DFT results

Compound & Symmetry & Method & Remark & Energy relative to the composition-weighted average of AgInO$_2$ and AgBiO$_2$ in their R$\bar{3}$m forms [meV atom⁻¹] \\
\hline
BiIn$_2$Ag$_3$O$_6$ & C2/m & PBE+D3(BJ) & doubtful: it includes the strain energy of another functional's geometry & -8.063 \\
Bi$_2$InAg$_3$O$_6$ & C2/m & GGA-PBE & doubtful: the cell and its end members may not have kept one structure & -7.409 \\